First-principles data

Crystal; Space group; Theory; Result
Cu5Si2Te7; C2; r2SCAN+rVV10; ρλ product along the least favorable axis 54.4 ×10⁻¹⁶ Ω m²
AgZn2WO6; P21/c; HSE06; maximum magnitude of the atomic-sphere moment μ(Ag) 0.47 μ_B
Y3Al4; Cmcm; r²SCAN; volume 24 Å^3/atom
Zr6O; Pnma; r²SCAN; minimum Zr–O interatomic distance 2.24 Å
K3Sb7O9S3; P63; r²SCAN; "11 component of the elastic stiffness tensor in Voigt notation 39.7 GPa; 12 component of the elastic stiffness tensor in Voigt notation 24.4 GPa; 13 component of the elastic stiffness tensor in Voigt notation 16.4 GPa; 33 component of the elastic stiffness tensor in Voigt notation 74.6 GPa; 44 component of the elastic stiffness tensor in Voigt notation 17.3 GPa"
ScNiAs; P63mc; r²SCAN; heat of formation -1.1 eV atom⁻¹
ZrTeS4; P2/m; r2SCAN+rVV10; "11 component of the elastic stiffness tensor in Voigt notation 134 GPa; 12 component of the elastic stiffness tensor in Voigt notation 28.0 GPa; 13 component of the elastic stiffness tensor in Voigt notation 11.1 GPa; 22 component of the elastic stiffness tensor in Voigt notation 125 GPa; 23 component of the elastic stiffness tensor in Voigt notation 10.3 GPa; 33 component of the elastic stiffness tensor in Voigt notation 30.7 GPa"
CaCrF5; C2/c; r2SCAN+U; "conduction-band effective mass along c 0.80 mₑ; conduction-band effective mass along b 8.3 mₑ"
Sc3PtCu2; P-3m1; r²SCAN; "abs. cross section per particle volume (small sphere in water, 400–700 nm) 28 μm²/μm³; abs. cross section per particle volume (small sphere in water, 700–1350 nm) 7.3 μm²/μm³"
YAu3Zn9; C2/m; r²SCAN; "reflectance at 450 nm 53 %; reflectance at 550 nm 61 %; reflectance at 633 nm 71 %; reflectance at 650 nm 73 %"
Pd12AuSn3; P4/mmm; r²SCAN; "Pd 4d orbital occupancy per atom 9.4; occupied Pd 4d band center relative to the Fermi level -2.59 eV; Au 5d orbital occupancy per atom 9.7; occupied Au 5d band center relative to the Fermi level -4.06 eV; Sn 5s orbital occupancy per atom 1.4; occupied Sn 5s band center relative to the Fermi level -7.77 eV"
Ag2ZnSiO4; I-4; r²SCAN; "bulk-to-shear modulus ratio 7.86; vl 4.79 km/s; shear sound velocity 1.58 km/s; mean sound velocity vm 1.80 km/s; θ_Debye 228 K; minimum lattice thermal conductivity 0.80 W/(m K)"